Calculated properties

Formula  Case  Method  Remark  Result
amorphous ternary oxide containing gallium and zinc in a mole ratio of 5 to 1  O atom (bonded to 3 Ga; 2.77 Å from the defect) at an O vacancy (charge 0; the missing O was bonded to 3 Ga; nearest metals Ga at 1.5 Å, Ga at 1.5 Å, Ga at 2.4 Å, Ga at 2.9 Å and Ga at 3.3 Å)  r²SCAN  such values missed their lab check; a learned potential made the glass  ¹⁷O quadrupolar coupling constant C_Q 6.05 MHz; EFG asymmetry parameter η 0.48
amorphous multicomponent oxide with In, Ga and Zn cations in a mole ratio of 2:1:3  O atom (bonded to 1 In and 2 Zn at 1.88 to 2.14 Å), no defects, quench #3  r²SCAN with semicore states  such values missed their lab check; a learned potential made the glass  ¹⁷O quadrupolar coupling constant C_Q 4.45 MHz
amorphous In-Ga-Zn oxide (In:Ga:Zn = 2:3:1)  O atom (bonded to 1 In and 2 Ga; 2.79 Å from the defect) at an O vacancy with one H 2.1 Å away (charge -1; as H on metal; the missing O was bonded to 1 In and 2 Ga; the metals nearest to the vacant site are Ga at 1.6 Å, Ga at 1.6 Å, In at 2.3 Å, Ga at 3.5 Å and Ga at 3.8 Å)  HSE06 on r²SCAN geometries  such values missed their lab check; a learned potential made the glass; metals trap two of the electrons, and in HSE06 such forms are almost never as stable as charge +1  ¹⁷O quadrupolar coupling constant C_Q 5.40 MHz
amorphous In-Ga-Zn oxide (In:Ga:Zn = 10:1:1)  O atom (bonded to 2 In, 1 Ga and 1 Zn; 3.03 Å from the defect) at an O vacancy holding one H (charge -1; as H on metal; the missing O was bonded to 3 In and 1 Ga; nearest metals In at 1.8 Å, Ga at 1.9 Å, In at 2.4 Å, In at 2.8 Å and In at 3.4 Å)  HSE06 on r²SCAN geometries  such values missed their lab check; a learned potential made the glass; it may ionize in a larger cell; metals trap two of the electrons, and in HSE06 such forms are almost never as stable as charge +1  ¹⁷O quadrupolar coupling constant C_Q 3.34 MHz
amorphous multicomponent oxide with In, Ga and Zn cations in a mole ratio of 3:2:1  O atom (neighbours Ga at 1.81 Å (which has 4 O), In at 2.07 Å (5 O), In at 2.13 Å (6 O); 3.73 Å from the defect) at an O vacancy (charge 0; the missing O was bonded to 2 In, 1 Ga and 1 Zn; nearest metals Ga at 1.5 Å, In at 2.1 Å, In at 2.6 Å, Zn at 2.9 Å and Zn at 3.0 Å)  r²SCAN  such values missed their lab check; a learned potential made the glass  ¹⁷O quadrupolar coupling constant C_Q 5.37 MHz; EFG asymmetry parameter η 0.42
amorphous ternary oxide containing indium and zinc in a mole ratio of 2 to 1  O atom (bonded to 3 In; 3.56 Å from the defect) at an O vacancy (charge +2; the missing O was bonded to 1 In and 3 Zn; nearest metals Zn at 1.8 Å, Zn at 2.0 Å, In at 2.7 Å, Zn at 2.7 Å and In at 3.3 Å)  LAK on r²SCAN geometries  such values missed their lab check; a learned potential made the glass  ¹⁷O quadrupolar coupling constant C_Q 4.01 MHz
amorphous ternary oxide containing gallium and zinc in a mole ratio of 1 to 2  O atom (bonded to 2 Ga and 1 Zn; 3.83 Å from the defect) at interstitial H (charge -1; as a hydroxyl; nearest metals Zn at 2.3 Å, Zn at 2.4 Å, Zn at 2.6 Å, Zn at 2.7 Å and Ga at 3.0 Å)  r²SCAN  such values missed their lab check; a learned potential made the glass; metals trap two of the electrons, and in HSE06 such forms are almost never as stable as charge +1; includes a lasting rearrangement of the glass  ¹⁷O quadrupolar coupling constant C_Q 5.07 MHz; EFG asymmetry parameter η 0.42
am-Ga2O3  O atom (bonded to 3 Ga; 2.78 Å from the defect) at an O vacancy (charge 0; the missing O was bonded to 3 Ga; nearest metals Ga at 1.4 Å, Ga at 1.6 Å, Ga at 2.3 Å, Ga at 3.1 Å and Ga at 3.6 Å)  LAK on r²SCAN geometries  such values missed their lab check; a learned potential made the glass  ¹⁷O quadrupolar coupling constant C_Q 4.63 MHz
amorphous multicomponent oxide with In, Ga and Zn cations in a mole ratio of 1:1:4  O atom (bonded to 4 Zn at 1.96 to 2.13 Å), no defects, quench #5  LAK on r²SCAN geometries  such values missed their lab check; a learned potential made the glass  ¹⁷O quadrupolar coupling constant C_Q 3.26 MHz
amorphous ternary oxide containing indium and zinc in a mole ratio of 1 to 3  O atom (bonded to 4 Zn at 1.93 to 2.03 Å), no defects, quench #6  r²SCAN with semicore states  such values missed their lab check; a learned potential made the glass  ¹⁷O quadrupolar coupling constant C_Q -1.97 MHz
amorphous ternary oxide containing indium and gallium in a mole ratio of 1 to 2  O atom (bonded to 1 In and 2 Ga at 1.82 to 2.05 Å), no defects, quench #8  LAK on r²SCAN geometries  such values missed their lab check; a learned potential made the glass  ¹⁷O quadrupolar coupling constant C_Q 4.58 MHz
amorphous ternary oxide containing gallium and zinc in a mole ratio of 2 to 1  O atom (bonded to 1 Ga and 3 Zn; 2.47 Å from the defect) at an O vacancy (charge 0; the missing O was bonded to 2 Ga and 1 Zn; nearest metals Zn at 1.6 Å, Ga at 1.7 Å, Ga at 2.4 Å, Ga at 3.1 Å and Ga at 3.2 Å)  r²SCAN  such values missed their lab check; a learned potential made the glass  ¹⁷O quadrupolar coupling constant C_Q -3.10 MHz; EFG asymmetry parameter η 0.38
amorphous ternary oxide containing indium and zinc in a mole ratio of 1 to 2  O atom (bonded to 2 In and 2 Zn; 3.98 Å from the defect) at interstitial H (charge -1; as a hydroxyl; nearest metals Zn at 2.3 Å, Zn at 2.5 Å, In at 2.6 Å, In at 2.6 Å and In at 2.8 Å)  LAK on r²SCAN geometries  such values missed their lab check; a learned potential made the glass; it may ionize in a larger cell; metals trap two of the electrons, and in HSE06 such forms are almost never as stable as charge +1; includes a lasting rearrangement of the glass; the sign means little, as η is near 1  ¹⁷O quadrupolar coupling constant C_Q 1.35 MHz
amorphous multicomponent oxide with In, Ga and Zn cations in a mole ratio of 3:1:1  O atom (bonded to 2 In and 1 Zn; 3.15 Å from the defect) at an O vacancy holding one H (charge -1; as H on metal; the missing O was bonded to 2 In and 2 Zn; nearest metals Zn at 1.7 Å, In at 1.9 Å, Zn at 2.2 Å, In at 2.4 Å and Zn at 3.3 Å)  LAK on r²SCAN geometries  such values missed their lab check; a learned potential made the glass; it may ionize in a larger cell; metals trap two of the electrons, and in HSE06 such forms are almost never as stable as charge +1  ¹⁷O quadrupolar coupling constant C_Q 4.35 MHz
amorphous multicomponent oxide with In, Ga and Zn cations in a mole ratio of 4:1:1  O atom (bonded to 3 In and 1 Zn; 2.73 Å from the defect) at an O vacancy holding one H (charge +1; as H on metal; the missing O was bonded to 3 In and 1 Zn; nearest metals In at 2.2 Å, In at 2.3 Å, Zn at 2.5 Å, In at 2.6 Å and Ga at 3.3 Å)  LAK on r²SCAN geometries  such values missed their lab check; a learned potential made the glass  ¹⁷O quadrupolar coupling constant C_Q 2.13 MHz
am-InGaZnO4  O atom (bonded to 2 In and 1 Ga; to 3 In and 1 Ga without the defect; 3.57 Å from the defect) at interstitial H (charge +1; as a hydroxyl; nearest metals Ga at 2.3 Å, In at 2.5 Å, Zn at 2.5 Å, In at 2.8 Å and In at 3.4 Å)  r²SCAN  such values missed their lab check; a learned potential made the glass; includes a lasting rearrangement of the glass  ¹⁷O quadrupolar coupling constant C_Q 3.47 MHz; EFG asymmetry parameter η 0.74